Computed values

AsNb [#109], (110) surface, 4.9-Å-thick slab | DFT (PBEsol) | work function: 4.7 eV
Cu2O [Pn-3m], (111) surface, 7.5 Å film | PET-OMAD-S (machine-learned potential) | surface energy: 0.9 J/m2
GeSb₂SeTe₃ [#160] | DFT-LDA (remark: doubtful: the gap is so narrow that the bands may be inverted) | hole mass (harmonic mean over directions): 0.092 m_e
PbSSeSn [#160], (112̄0) surface, 8.5-Å-thick slab | DFT (PBE) | ionization energy: 4.5 eV
ZrTaTe4 [P-3m1], Nb substituting for Ta, 1 in 4 | rev-vdW-DF2 | substitution energy: -0.4 eV
ordered WSe₁.₅Te₀.₅ [#12] | PBE+D3(BJ) | hole mass (harmonic mean over directions): 0.976 m_e
Bi₄GeSnTe₈ [#12], ultrathin sheet, 2 ML | rVV10 | electron affinity: 4.6 eV
ordered Zn₀.₇₅Cd₀.₂₅Cl₂ [#166], ultrathin sheet, 1-layer slab | HSE06@PBE | calculated band gap: 5.7 eV